Calculated properties

crystal & space group & case & theory & remark & result \\
\hline
PdPtFe$_2$ & Pmmm & - & DFT (PBEsol) & - & average DOS within approximately ±0.2 eV of the Fermi level 0.646 states/eV per atom; average band velocity magnitude at E$_F$ 4.463 10⁵ m/s; spin polarization P close to the Fermi level -46.56 %; maximum local spin moment 2.941 μ_B \\
GaIn$_2$PAs$_2$ & Cm & -0.5% strain applied along the [001] axis & DFT (PBEsol) & - & length of lattice vector a 18.13 Å; b-axis lattice constant 4.155 Å; lattice parameter c 8.274 Å; calculated density 5.258 g/cm^3; mean nearest-neighbor separation 2.475 Å; smallest first-neighbour distance of arsenic 2.459 Å \\
Co2NiSi6 & P-3m1 & at 16 GPa & DFT (PBEsol) & - & average volume per atom 11.7 Å³ per atom \\
ordered NbW$_{0.5}$Mo$_{1.5}$ & Cmm2 & - & SevenNet-l3i5 (machine-learned potential) & - & Hill-averaged shear modulus G$_H$ 43.99 GPa; Young's modulus (Voigt–Reuss–Hill average) 124.4 GPa \\
Pb$_3$GeSn$_2$ & P3m1 & 6 GPa & DFT (PBE) & - & average volume per atom 32.8 Å³ per atom \\
PdCoLaSi$_2$ & I$\bar{4}$m2 & - & PET-OMat-S (machine-learned potential) & - & lowest ω$_{opt}$(Γ) (< 0 if imaginary) 125.5 cm⁻¹ \\
ordered Co$_2$Hf$_{0.5}$Zr$_{0.5}$Ni$_2$ & Cmmm & - & SevenNet-0 (machine-learned potential) & - & lowest ω$_{opt}$(Γ) (< 0 if imaginary) -60.90 cm⁻¹ \\
ordered KCl$_{0.5}$Br$_{0.5}$ & R$\bar{3}$m & (0001) biaxial strain, ε = +1.5% & PET-OMat-S (machine-learned potential) & - & lowest ω$_{opt}$(Γ) (< 0 if imaginary) 75.99 cm⁻¹ \\
Na$_3$AsTe$_4$ & I$\bar{4}$2m & 3 GPa & DFT (LDA) & - & calculated density 5.392 g/cm^3; mean nearest-neighbor separation 2.770 Å; mean radius of the first coordination shell around the tellurium site 2.602 Å \\
ordered PbZr$_{0.5}$Ti$_{0.5}$O$_3$ & Pmm2 & (001) biaxial strain, ε = +3% & DFT (LDA) & doubtful: the cells may differ in a second way, such as a distortion that only some of them made, so their differences needn't come from the stated change & conduction-band effective mass 0.33 m₀ \\
ordered CdSe$_{0.5}$Te$_{0.5}$ & P4/mmm & at the lattice parameters of Sn$_2$SeTe & DFT (PBEsol) & - & calculated VBM–CBM gap 0.00 eV \\
HInO$_2$ & Pmn2$_1$ & under biaxial strain of -3.6% in the (001) plane, other dimensions fixed & DFT (PBE) & without LO-TO splitting & highest optical phonon frequency at Γ 1817 cm⁻¹ \\